First-principles data

La4YGa5 (P4/mmm), (101) surface, 3.6 Å film / r2SCAN meta-GGA / surface energy γ: 1.12 J m⁻²
(101) Mg2HfZn3 surface (P4/mmm), t_film = 12.0 Å / r2SCAN meta-GGA / surface energy γ: 1.36 J m⁻²
(101) LaRhAsF surface (P4/nmm), t_film = 7.3 Å / HSE06 hybrid DFT (remark: doubtful: it includes the strain energy of another functional's geometry) / surface energy γ: 1.05 J m⁻²
(001) LaPdIn2 surface (Cmcm), t_film = 7.5 Å / HSE06 hybrid DFT (remark: doubtful: it includes the strain energy of another functional's geometry) / surface energy γ: 1.14 J m⁻²
(110) CoNiSi surface (Pnma), t_film = 4.4 Å / GGA-PBEsol / surface energy γ: 2.46 J m⁻²
(100) CaAu2Zn5 surface (Immm), t_film = 9.5 Å / GGA-PBEsol / surface energy γ: 0.99 J m⁻²
(100) Zr4PtZn surface (C2/m), t_film = 5.4 Å / PET-OMAD-S (machine-learned potential) / surface energy γ: 2.07 J m⁻²
LaAuSn (P63mc), (11-20) surface, 4.8 Å film / SevenNet-l3i5 (machine-learned potential) / surface energy γ: 0.79 J m⁻²
(11-20) MgTi4InN2 surface (P-6m2), t_film = 7.6 Å / r2SCAN meta-GGA / surface energy γ: 1.96 J m⁻²
(100) Ag2CdGeS4 surface (I-42m), t_film = 13.9 Å / N12 (remark: doubtful: it includes the strain energy of another functional's geometry) / surface energy γ: 0.54 J m⁻²
Y2ScAlO6 (P21/c), (010) surface, 8.3 Å film / WC (remark: doubtful: it includes the strain energy of another functional's geometry) / surface energy γ: 1.53 J m⁻²
(100) Ir3Cu4Al3 surface (P2/m), t_film = 16.9 Å / vdW-DF-C09 (remark: doubtful: it includes the strain energy of another functional's geometry) / surface energy γ: 2.32 J m⁻²
(10-11) ilmenite-type ZnGeO3 surface (R-3), t_film = 16.5 Å / GGA-PBEsol / surface energy γ: 1.44 J m⁻²
(11-20) CaBi2O6 surface (P-31m), t_film = 5.5 Å / SCAN+rVV10 (remark: doubtful: it includes the strain energy of another functional's geometry) / surface energy γ: 1.20 J m⁻²
(010) Y2LuScO6 surface (P2_1/c), t_film = 8.2 Å / r2SCAN meta-GGA / surface energy γ: 1.49 J m⁻²
Ti2Co2NiSi4 (P-3m1), (11-20) surface, 3.8 Å film / DFT-LDA (remark: doubtful: it includes the strain energy of another functional's geometry) / surface energy γ: 2.18 J m⁻²